First-principles data

At the r2SCAN+rVV10 level, ilmenite-type NiMnO$_{3}$ (#148) shows a DOS effective mass of electrons m$_{de}$ of 6.47 m_e, an electron effective mass in the lightest direction of 2.36 m_e, a heaviest principal electron mass of 3.54 m_e, a CB to CB+1 separation ΔE at the CBM k-point of 0.24 eV, a DOS effective mass m$_{d}$* for holes of 15.25 m_e and a minimum eigenvalue of the hole effective-mass tensor of 6.20 m_e. According to r2SCAN meta-GGA, lithium niobite (LiNbO$_{2}$) has a DOS effective mass of electrons m$_{de}$ of 5.50 m_e, an electron effective mass in the lightest direction of 2.08 m_e, a heaviest principal electron mass of 6.88 m_e, a CB to CB+1 separation ΔE at the CBM k-point of 0.00 eV, a DOS effective mass m$_{d}$* for holes of 0.81 m_e and a minimum eigenvalue of the hole effective-mass tensor of 0.54 m_e. At the r2SCAN meta-GGA level, LiGaO2 (Pna21) shows a DOS effective mass of electrons m$_{de}$ of 0.42 m_e, an electron effective mass in the lightest direction of 0.41 m_e, a heaviest principal electron mass of 0.45 m_e, a CB to CB+1 separation ΔE at the CBM k-point of 3.42 eV, a DOS effective mass m$_{d}$* for holes of 2.44 m_e and a minimum eigenvalue of the hole effective-mass tensor of 0.94 m_e. According to r2SCAN meta-GGA, rhombohedral K$_{3}$SbS$_{3}$ (#160) has a DOS effective mass of electrons m$_{de}$ of 2.97 m_e, an electron effective mass in the lightest direction of 0.89 m_e, a heaviest principal electron mass of 1.95 m_e, a CB to CB+1 separation ΔE at the CBM k-point of 0.67 eV, a DOS effective mass m$_{d}$* for holes of 16.05 m_e and a minimum eigenvalue of the hole effective-mass tensor of 3.82 m_e. At the r2SCAN meta-GGA level, PbMoO4 (I41/amd) shows a DOS effective mass of electrons m$_{de}$ of 2.19 m_e, an electron effective mass in the lightest direction of 0.47 m_e, a heaviest principal electron mass of 2.52 m_e, a CB to CB+1 separation ΔE at the CBM k-point of 0.75 eV, a DOS effective mass m$_{d}$* for holes of 1.14 m_e and a minimum eigenvalue of the hole effective-mass tensor of 0.38 m_e. At the r2SCAN meta-GGA level, monoclinic TlPb$_{2}$Nb$_{3}$O$_{10}$ (#12) shows a DOS effective mass of electrons m$_{de}$ of 1.92 m_e, an electron effective mass in the lightest direction of 1.78 m_e, a heaviest principal electron mass of 2.76 m_e, a CB to CB+1 separation ΔE at the CBM k-point of 0.02 eV, a DOS effective mass m$_{d}$* for holes of 2.78 m_e and a minimum eigenvalue of the hole effective-mass tensor of 2.71 m_e. At the r2SCAN meta-GGA level, tetragonal SrMnSbF (#129) shows a DOS effective mass of electrons m$_{de}$ of 3.64 m_e, an electron effective mass in the lightest direction of 1.62 m_e, a heaviest principal electron mass of 6.82 m_e, a CB to CB+1 separation ΔE at the CBM k-point of 0.00 eV, a DOS effective mass m$_{d}$* for holes of 3.73 m_e and a minimum eigenvalue of the hole effective-mass tensor of 0.38 m_e. According to r2SCAN+U, cubic Cr$_{2}$O$_{3}$ (#206) has a DOS effective mass of electrons m$_{de}$ of 1.31 m_e, a minimum CB to CB+1 separation ΔE$_{min}$ around the CBM of 0.35 eV, an electron effective mass in the lightest direction of 2.17 m_e, a heaviest principal electron mass of 2.17 m_e, a CB to CB+1 separation ΔE at the CBM k-point of 0.45 eV and a DOS effective mass m$_{d}$* for holes of 9.48 m_e. At the r2SCAN meta-GGA level, Aurivillius-phase BaBi$_{2}$Ta$_{2}$O$_{9}$ (#139) shows a DOS effective mass of electrons m$_{de}$ of 1.37 m_e, an electron effective mass in the lightest direction of 0.33 m_e, a heaviest principal electron mass of 14.49 m_e, a CB to CB+1 separation ΔE at the CBM k-point of 0.07 eV, a DOS effective mass m$_{d}$* for holes of 4.38 m_e and a minimum eigenvalue of the hole effective-mass tensor of 1.90 m_e. According to r2SCAN+rVV10, orthorhombic CsGeIBr$_{2}$ (#38) has a DOS effective mass of electrons m$_{de}$ of 0.39 m_e, an electron effective mass in the lightest direction of 0.05 m_e, a heaviest principal electron mass of 1.21 m_e, a CB to CB+1 separation ΔE at the CBM k-point of 0.38 eV, a DOS effective mass m$_{d}$* for holes of 0.13 m_e and a minimum eigenvalue of the hole effective-mass tensor of 0.06 m_e. According to r2SCAN meta-GGA, rhombohedral TlAlO$_{2}$ (#155) has a DOS effective mass of electrons m$_{de}$ of 3.00 m_e, an electron effective mass in the lightest direction of 0.43 m_e, a heaviest principal electron mass of 4.54 m_e, a CB to CB+1 separation ΔE at the CBM k-point of 1.66 eV, a DOS effective mass m$_{d}$* for holes of 1.45 m_e and a minimum eigenvalue of the hole effective-mass tensor of 1.03 m_e. At the r2SCAN meta-GGA level, cubic BiF$_{3}$ (#225) shows a DOS effective mass of electrons m$_{de}$ of 1.97 m_e, an electron effective mass in the lightest direction of 0.58 m_e, a heaviest principal electron mass of 0.58 m_e, a CB to CB+1 separation ΔE at the CBM k-point of 2.61 eV, a DOS effective mass m$_{d}$* for holes of 6.80 m_e and a minimum eigenvalue of the hole effective-mass tensor of 2.07 m_e. According to r2SCAN+rVV10, BaPbS2 (R-3m) has a DOS effective mass of electrons m$_{de}$ of 0.36 m_e, an electron effective mass in the lightest direction of 0.26 m_e, a heaviest principal electron mass of 0.84 m_e, a CB to CB+1 separation ΔE at the CBM k-point of 1.33 eV, a DOS effective mass m$_{d}$* for holes of 1.30 m_e and a minimum eigenvalue of the hole effective-mass tensor of 0.59 m_e. According to r2SCAN meta-GGA, monoclinic Te$_{2}$O$_{5}$ (#4) has a DOS effective mass of electrons m$_{de}$ of 1.48 m_e, an electron effective mass in the lightest direction of 0.56 m_e, a heaviest principal electron mass of 4.29 m_e, a CB to CB+1 separation ΔE at the CBM k-point of 2.23 eV, a DOS effective mass m$_{d}$* for holes of 5.31 m_e and a minimum eigenvalue of the hole effective-mass tensor of 2.18 m_e. According to r2SCAN meta-GGA, monoclinic BeSi$_{2}$CN$_{2}$ (#8) has a DOS effective mass of electrons m$_{de}$ of 0.37 m_e, an electron effective mass in the lightest direction of 0.27 m_e, a heaviest principal electron mass of 0.62 m_e, a CB to CB+1 separation ΔE at the CBM k-point of 4.26 eV, a DOS effective mass m$_{d}$* for holes of 1.43 m_e and a minimum eigenvalue of the hole effective-mass tensor of 0.28 m_e. According to r2SCAN+rVV10, orthorhombic Hg$_{2}$SiO$_{4}$ (#70) has a DOS effective mass of electrons m$_{de}$ of 0.47 m_e, an electron effective mass in the lightest direction of 0.27 m_e, a heaviest principal electron mass of 0.75 m_e, a CB to CB+1 separation ΔE at the CBM k-point of 2.74 eV, a DOS effective mass m$_{d}$* for holes of 2.34 m_e and a minimum eigenvalue of the hole effective-mass tensor of 1.10 m_e. At the r2SCAN+rVV10 level, tetragonal FeGa$_{3}$As$_{4}$ (#115) shows a DOS effective mass of electrons m$_{de}$ of 2.15 m_e, an electron effective mass in the lightest direction of 0.88 m_e, a heaviest principal electron mass of 2.11 m_e, a CB to CB+1 separation ΔE at the CBM k-point of 0.07 eV, a DOS effective mass m$_{d}$* for holes of 2.39 m_e and a minimum eigenvalue of the hole effective-mass tensor of 1.04 m_e. According to r2SCAN meta-GGA, orthorhombic ZnTiN$_{2}$ (#26) has a DOS effective mass of electrons m$_{de}$ of 3.18 m_e, an electron effective mass in the lightest direction of 0.80 m_e, a heaviest principal electron mass of 2.46 m_e, a CB to CB+1 separation ΔE at the CBM k-point of 0.07 eV, a DOS effective mass m$_{d}$* for holes of 3.97 m_e and a minimum eigenvalue of the hole effective-mass tensor of 0.81 m_e. At the r2SCAN meta-GGA level, Li2Tl2SiS4 (C222) shows a DOS effective mass of electrons m$_{de}$ of 1.03 m_e, an electron effective mass in the lightest direction of 0.48 m_e, a heaviest principal electron mass of 1.14 m_e, a CB to CB+1 separation ΔE at the CBM k-point of 0.58 eV, a DOS effective mass m$_{d}$* for holes of 3.77 m_e and a minimum eigenvalue of the hole effective-mass tensor of 1.19 m_e. At the r2SCAN meta-GGA level, Ba2AlSbO6 (Fm-3m) shows a DOS effective mass of electrons m$_{de}$ of 0.28 m_e, an electron effective mass in the lightest direction of 0.29 m_e, a heaviest principal electron mass of 0.29 m_e, a CB to CB+1 separation ΔE at the CBM k-point of 3.49 eV, a DOS effective mass m$_{d}$* for holes of 6.21 m_e and a minimum eigenvalue of the hole effective-mass tensor of 1.81 m_e. At the r2SCAN meta-GGA level, orthorhombic Sr$_{2}$ZrO$_{4}$ (#61) shows a DOS effective mass of electrons m$_{de}$ of 1.05 m_e, an electron effective mass in the lightest direction of 0.48 m_e, a heaviest principal electron mass of 6.82 m_e, a CB to CB+1 separation ΔE at the CBM k-point of 0.07 eV, a DOS effective mass m$_{d}$* for holes of 12.00 m_e and a minimum eigenvalue of the hole effective-mass tensor of 2.19 m_e. At the r2SCAN+U+rVV10 level, rhombohedral CsMnCrBr$_{6}$ (#146) shows a DOS effective mass of electrons m$_{de}$ of 0.95 m_e, a minimum CB to CB+1 separation ΔE$_{min}$ around the CBM of 1.11 eV, an electron effective mass in the lightest direction of 0.66 m_e, a heaviest principal electron mass of 0.75 m_e, a CB to CB+1 separation ΔE at the CBM k-point of 1.35 eV and a DOS effective mass m$_{d}$* for holes of 3.46 m_e. According to r2SCAN+rVV10, trigonal Tl$_{2}$In$_{2}$SeS$_{3}$ (#164) has a DOS effective mass of electrons m$_{de}$ of 0.86 m_e, an electron effective mass in the lightest direction of 0.33 m_e, a heaviest principal electron mass of 0.38 m_e, a CB to CB+1 separation ΔE at the CBM k-point of 0.22 eV, a DOS effective mass m$_{d}$* for holes of 1.32 m_e and a minimum eigenvalue of the hole effective-mass tensor of 0.15 m_e. At the r2SCAN+rVV10 level, cubic RbTlBr$_{3}$ (#225) shows a DOS effective mass of electrons m$_{de}$ of 0.59 m_e, an electron effective mass in the lightest direction of 0.21 m_e, a heaviest principal electron mass of 0.21 m_e, a CB to CB+1 separation ΔE at the CBM k-point of 4.33 eV, a DOS effective mass m$_{d}$* for holes of 3.10 m_e and a minimum eigenvalue of the hole effective-mass tensor of 0.48 m_e. According to r2SCAN meta-GGA, rhombohedral Li$_{6}$SrCa$_{2}$O$_{6}$ (#148) has a DOS effective mass of electrons m$_{de}$ of 2.08 m_e, an electron effective mass in the lightest direction of 0.64 m_e, a heaviest principal electron mass of 2.07 m_e, a CB to CB+1 separation ΔE at the CBM k-point of 1.18 eV, a DOS effective mass m$_{d}$* for holes of 3.88 m_e and a minimum eigenvalue of the hole effective-mass tensor of 1.66 m_e. According to r2SCAN+rVV10, trigonal ordered MoTe$_{1.5}$Se$_{0.5}$ (#156) has a DOS effective mass of electrons m$_{de}$ of 2.334 m_e, an electron effective mass in the lightest direction of 0.584 m_e, a heaviest principal electron mass of 11.365 m_e, a CB to CB+1 separation ΔE at the CBM k-point of 0.47 eV, a DOS effective mass m$_{d}$* for holes of 1.94 m_e and a minimum eigenvalue of the hole effective-mass tensor of 1.088 m_e. According to r2SCAN meta-GGA, half-Heusler TiIrSb has a DOS effective mass of electrons m$_{de}$ of 1.46 m_e, an electron effective mass in the lightest direction of 0.71 m_e, a heaviest principal electron mass of 0.71 m_e, a CB to CB+1 separation ΔE at the CBM k-point of 0.61 eV, a DOS effective mass m$_{d}$* for holes of 3.29 m_e and a minimum eigenvalue of the hole effective-mass tensor of 0.92 m_e. At the r2SCAN+rVV10 level, CuZrTaS5 (Cmc21) shows a DOS effective mass of electrons m$_{de}$ of 1.73 m_e, an electron effective mass in the lightest direction of 0.21 m_e, a heaviest principal electron mass of 10.4 m_e, a CB to CB+1 separation ΔE at the CBM k-point of 0.06 eV, a DOS effective mass m$_{d}$* for holes of 0.84 m_e and a minimum eigenvalue of the hole effective-mass tensor of 0.20 m_e. According to r2SCAN meta-GGA, NaZnP (Pnma) has a DOS effective mass of electrons m$_{de}$ of 1.46 m_e, an electron effective mass in the lightest direction of 0.31 m_e, a heaviest principal electron mass of 1.02 m_e, a CB to CB+1 separation ΔE at the CBM k-point of 0.00 eV, a DOS effective mass m$_{d}$* for holes of 1.19 m_e and a minimum eigenvalue of the hole effective-mass tensor of 0.54 m_e. According to r2SCAN meta-GGA, Ca2MnCdSb2F2 (P-4m2) has a DOS effective mass of electrons m$_{de}$ of 1.10 m_e, an electron effective mass in the lightest direction of 0.83 m_e, a heaviest principal electron mass of 3.86 m_e, a CB to CB+1 separation ΔE at the CBM k-point of 0.14 eV, a DOS effective mass m$_{d}$* for holes of 1.03 m_e and a minimum eigenvalue of the hole effective-mass tensor of 0.24 m_e. According to r2SCAN meta-GGA, orthorhombic SrMgIn$_{2}$O$_{5}$ (#63) has a DOS effective mass of electrons m$_{de}$ of 0.30 m_e, an electron effective mass in the lightest direction of 0.29 m_e, a heaviest principal electron mass of 0.32 m_e, a CB to CB+1 separation ΔE at the CBM k-point of 1.53 eV, a DOS effective mass m$_{d}$* for holes of 6.98 m_e and a minimum eigenvalue of the hole effective-mass tensor of 1.85 m_e. At the r2SCAN+rVV10 level, trigonal HgBr$_{2}$ (#164) shows a DOS effective mass of electrons m$_{de}$ of 0.26 m_e, an electron effective mass in the lightest direction of 0.27 m_e, a heaviest principal electron mass of 0.27 m_e, a CB to CB+1 separation ΔE at the CBM k-point of 3.63 eV, a DOS effective mass m$_{d}$* for holes of 4.38 m_e and a minimum eigenvalue of the hole effective-mass tensor of 0.92 m_e.